formula & space group & case & theory & remark & E_surf [J/m²] \\
\hline
WTi3Mo2C6 (100) & C2/m, No. 12 & thickness t = 9.2 Å & HSE & doubtful: it includes the strain energy of another functional's geometry & 3.23 \\